At the scalar-relativistic r²SCAN level, an isolated neutral Be–Sc atom pair (lowest electronic state found, spin-unrestricted) shows an expectation value of S² (0.7 Å apart) of 0.76, an expectation value of S² (0.8 Å apart) of 0.76, an expectation value of S² (0.9 Å apart) of 0.76, an expectation value of S² (1 Å apart) of 0.76, an expectation value of S² (1.1 Å apart) of 0.76 and an expectation value of S² (1.2 Å apart) of 0.77.
According to scalar-relativistic r²SCAN, an isolated pair of neutral Co and Ag atoms (lowest electronic state found, spin-unrestricted) has an expectation value of S² (0.3 Å apart) of 0.00, an expectation value of S² (0.35 Å apart) of 0.00, an expectation value of S² (0.4 Å apart) of 0.00, an expectation value of S² (0.45 Å apart) of 0.00, an expectation value of S² (0.5 Å apart) of 0.90 and an expectation value of S² (0.6 Å apart) of 0.00.
According to scalar-relativistic r²SCAN, an isolated neutral Fe–Mo atom pair (lowest electronic state found, spin-unrestricted) has an expectation value of S² (2 Å apart) of 3.95.
According to scalar-relativistic r²SCAN, an isolated neutral Al–Rh atom pair (lowest electronic state found, spin-unrestricted) has an expectation value of S² (0.5 Å apart) of 2.01, an expectation value of S² (0.6 Å apart) of 2.01, an expectation value of S² (0.7 Å apart) of 2.01, an expectation value of S² (0.8 Å apart) of 2.01, an expectation value of S² (0.9 Å apart) of 2.01 and an expectation value of S² (1 Å apart) of 2.01.
At the scalar-relativistic r²SCAN level, an isolated neutral Rh–Cs atom pair (lowest electronic state found, spin-unrestricted) shows an expectation value of S² (0.8 Å apart) of 2.01, an expectation value of S² (0.9 Å apart) of 0.43, an expectation value of S² (1 Å apart) of 0.00, an expectation value of S² (1.1 Å apart) of 0.00, an expectation value of S² (1.2 Å apart) of 0.00 and an expectation value of S² (1.3 Å apart) of 0.00.
At the scalar-relativistic r²SCAN level, an isolated neutral N–Pb atom pair (lowest electronic state found, spin-unrestricted) shows an expectation value of S² (0.5 Å apart) of 0.76, an expectation value of S² (0.6 Å apart) of 0.76, an expectation value of S² (0.7 Å apart) of 0.75, an expectation value of S² (0.8 Å apart) of 0.75, an expectation value of S² (0.9 Å apart) of 0.75 and an expectation value of S² (1 Å apart) of 0.75.
According to scalar-relativistic r²SCAN, a neutral Br atom interacting with a second neutral Br atom in vacuum (lowest electronic state found, spin-unrestricted) has an expectation value of S² (2.2 Å apart) of 0.00.
At the scalar-relativistic r²SCAN level, an isolated neutral Li–K atom pair (lowest electronic state found, spin-unrestricted) shows an expectation value of S² (0.05 Å apart) of 6.00, an expectation value of S² (0.07 Å apart) of 6.00, an expectation value of S² (0.1 Å apart) of 6.00, an expectation value of S² (0.125 Å apart) of 6.00, an expectation value of S² (0.15 Å apart) of 2.01 and an expectation value of S² (0.2 Å apart) of 2.00.
According to scalar-relativistic r²SCAN, an isolated neutral B–Se atom pair (lowest electronic state found, spin-unrestricted) has an expectation value of S² (0.1 Å apart) of 0.75, an expectation value of S² (0.125 Å apart) of 0.75, an expectation value of S² (0.15 Å apart) of 0.75, an expectation value of S² (0.2 Å apart) of 0.76, an expectation value of S² (0.25 Å apart) of 0.76 and an expectation value of S² (0.3 Å apart) of 0.76.
According to scalar-relativistic r²SCAN, an isolated neutral Ge–Hg atom pair (lowest electronic state found, spin-unrestricted) has an expectation value of S² (0.35 Å apart) of 2.46, an expectation value of S² (0.4 Å apart) of 0.00, an expectation value of S² (0.45 Å apart) of 0.00, an expectation value of S² (0.5 Å apart) of 0.00, an expectation value of S² (0.6 Å apart) of 0.00 and an expectation value of S² (0.7 Å apart) of 0.00.
According to scalar-relativistic r²SCAN, an isolated pair of neutral He and Sb atoms (lowest electronic state found, spin-unrestricted) has an expectation value of S² (0.8 Å apart) of 0.76, an expectation value of S² (0.9 Å apart) of 0.76, an expectation value of S² (1 Å apart) of 0.76, an expectation value of S² (1.1 Å apart) of 0.76, an expectation value of S² (1.2 Å apart) of 0.76 and an expectation value of S² (1.3 Å apart) of 0.76.
At the scalar-relativistic r²SCAN level, an isolated pair of neutral In and Tl atoms (lowest electronic state found, spin-unrestricted) shows an expectation value of S² (0.9 Å apart) of 0.00, an expectation value of S² (1 Å apart) of 0.00, an expectation value of S² (1.1 Å apart) of 0.00, an expectation value of S² (1.2 Å apart) of 2.01, an expectation value of S² (1.3 Å apart) of 2.01 and an expectation value of S² (1.4 Å apart) of 2.01.